Computed values

formula; symmetry; system; functional; remark; result
additional yttrium atom in the amorphous Si4O5N2 matrix; -; net charge +2, Fermi energy at midgap, cell average over ground-state sites; r2SCAN+rVV10 on r2SCAN geometries; "not checked against measurements; a learned potential made the glass"; "solution energy relative to bulk Y -0.75 eV; solution energy relative to a free yttrium atom -5.09 eV"
rhombohedral GaInZnO4; R3m; Er_Zn defect, ordered structure, charge state +1, phonon-carrier scattering neglected, defect concentration 1×10²⁰ cm⁻³, directionally averaged; PBEsol (partly with r2SCAN force constants) + T-matrix and Boltzmann transport; "the same calculation in r2SCAN missed its lab check on dopants that give free carriers; the real, disordered material conducts heat much less well"; lattice thermal conductivity at 300 K with defect scattering from the mass difference only 18.8 W/mK
dissociation of adsorbed MoOF2 into adsorbed MoOF and F on Mo(111); -; -; harmonic transition-state theory on optB88-vdW//rev-vdW-DF2; the same calculation in rev-vdW-DF2 missed its lab check on barriers; "log10 of the forward rate constant in s⁻¹ at 200 °C 10.8; log10 of the forward rate constant in s⁻¹ at 300 °C 11.2; log10 of the forward rate constant in s⁻¹ at 400 °C 11.5; common logarithm of the rate constant of the back reaction in s⁻¹ per site, at 300 °C and unit coverages 11.2"
amorphous SiO2 with 4.1×10¹⁴ OH/cm²; -; "MoCl5 adsorbed on a full inhibitor layer of methanesulfonic acid (bound by MeSO3H + OH* → CH3SO3* + H2O; 3.4 per nm²), 1.45 nm² surface unit cell, gas-phase pressure of 10 Pa"; transition-state theory on r2SCAN+rVV10; "not checked against measurements; one patch of a glass that a learned potential made; the slab has a lower form; with estimated vibrations"; log₁₀ of the equilibrium fractional surface coverage of the undissociated molecule at 400 °C, reactions excluded -8.1
two-atom system of uncharged Zr and Tl in free space; -; energy: CM frame, scattering: classical, potential: repulsive part, state: lowest found; scalar-relativistic LDA; not checked against measurements; "cross section for momentum transfer at an energy of 100 eV 5.55 Å²; cross section for momentum transfer at an energy of 300 eV 3.55 Å²; cross section for momentum transfer at an energy of 1000 eV 2.04 Å²; cross section for momentum transfer at an energy of 3000 eV 1.13 Å²"
clean ruthenium (0001) surface; -; "reaction F* + SiF3* → SiF4 (ligand's removal by a reducing agent's fragment; following SiF4 → SiF3* + F*; the grafted Si is bonded to three Ru of the surface), A = 1.01 nm² per surface cell"; r2SCAN+rVV10; -; "zero-point correction to the activation barrier 0.01 eV; difference in zero-point energy between the separated products and the reactant state (products minus reactant) 0.03 eV"
gas-phase ligand-exchange reaction TaBr5 + Zn(C2H5)2 → Ta(C2H5)Br4 + Zn(C2H5)Br; -; -; ωB97M-V//ωB97X-D3(BJ); not checked against measurements; "molar reaction enthalpy ΔrH at T = 298 K -63.7 kJ mol⁻¹; ΔG_rxn (100 °C, 1 bar) -65.3 kJ mol⁻¹; ΔG_rxn (200 °C, 1 bar) -65.9 kJ mol⁻¹; ΔG_rxn (300 °C, 1 bar) -66.6 kJ mol⁻¹; ΔG_rxn (400 °C, 1 bar) -67.4 kJ mol⁻¹"
lone Ru adatom on Cu(100) with Ru substituting for one in four surface-layer atoms; -; -; transition-state theory on RPBE with PBEsol's prefactor; "not checked against measurements; the program warned about an electronic state; the slab's magnetism may be an artefact; the added element's arrangement is assumed"; "hopping rate per path in the easiest direction at 25 °C 3.7e-05 s⁻¹; hopping rate per path in the easiest direction at 100 °C 0.10 s⁻¹; hopping rate per path in the easiest direction at 250 °C 850 s⁻¹; hopping rate per path in the easiest direction at 400 °C 130000 s⁻¹"
bare monoclinic HfO2(-111); -; "surface Hf atom (bonded to 6 O, and to Cl of the adsorbate; 1.3 Å below the adsorbate-free surface's top heavy atom) beside intact adsorbed AlMe2Cl, coverage 0.76 per nm²"; r2SCAN ΔSCF on r2SCAN+rVV10 geometries; "its lab check passed, but had no case like this; less sure for a transition metal in a compound"; "Hf 4f7/2 binding energy shift relative to the substrate peak 0.13 eV; Hf 4f7/2 CLS in the initial-state approximation, relative to the substrate peak 0.10 eV; ΔBE_final(Hf 4f7/2) vs. substrate peak 0.03 eV"
aqueous reaction in which a water molecule cleaves the B-O bond of B(OH)F-OSi(OH)3 (model cluster for borosilicate glass); -; neat H₂O, associative path, 3 added explicit H₂O; DLPNO-CCSD(T)/CBS//B3LYP-D4 plus ωB97M-V/SMD solvation; this method missed its lab check; Gibbs free energy change from the separated reactants to the product complex at 25 °C 12.1 kJ mol⁻¹
an isolated pair of neutral Ca and Ir atoms; -; lowest electronic state found, head-on collision, by centre-of-mass energy; scalar-relativistic Hartree-Fock; not checked against measurements; "r_min at 300 eV 0.851 Å; r_min at 1000 eV 0.624 Å; r_min at 3000 eV 0.4424 Å"
gaseous HfO(OH)2; -; name: dihydroxooxohafnium; ωB97M-V without VV10//ωB97X-D3(BJ); not checked against measurements; rotationally averaged electronic polarisability in the static limit 7.09 Å^3
I in place of one N atom in the top plane of the TiN(100) surface; -; I does not stay on-site when relaxed; rev-vdW-DF2; run without spin, though it may be magnetic; "h_I above the clean-surface top atomic plane 1.96 Å; off-site relaxation distance of iodine 1.96 Å; nearest-neighbor I–Ti distance 3.06 Å; nearest-neighbor I–N distance 3.57 Å; Bader effective charge of I -0.63 e; maximum displacement of the host atoms 0.13 Å"
4H-SiC; -; B_C-B_Si, global-minimum configuration found for each charge state; HSE06; "the pair may not be bound; not checked against measurements"; "(-1/-2) charge transition level above the VBM at -1.5% hydrostatic volume change 1.801 eV; (-1/-2) charge transition level above the VBM at +1.5% hydrostatic volume change 1.783 eV; (-1/-2) charge transition level above the VBM at -2% biaxial strain in the (001) plane 1.778 eV; (-1/-2) charge transition level above the VBM at +2% biaxial strain in the (001) plane 1.667 eV; (-1/-2) charge transition level above the VBM at -1% strain under uniaxial stress along [100], most favorable defect orientation 1.744 eV; (-1/-2) charge transition level above the VBM at +1% strain under uniaxial stress along [100], most favorable defect orientation 1.759 eV"
Si; -; Vac_Si-F_i, charge 0, spin 1/2, about Cs symmetry, nucleus: Si with 4 Si at 2.35 to 2.36 Å, 3.74 Å from the atom with the most spin, mean of 2 alike; DD-PBE0 on HSE06 geometries; -; local spin population from Voronoi analysis 0.033 electrons
Si4O5N2 (amorphous); -; one NO molecule, at one cell's bottleneck, in a ring of 7 Si, 4 N and 3 O atoms, centred 1.99 Å from the nearest atom of the undisturbed glass, closest contact N to N 2.38 Å; r2SCAN on r2SCAN+rVV10 geometries; "not checked against measurements; a learned potential made the glass; the search can miss sites where the gas takes an electron or reacts"; "percolation barrier for permeation through the glass, measured from the free gas 1.22 eV; ETS − E_min for diffusion (TS: highest point of the easiest path through the glass, min: lowest-energy site) 1.35 eV"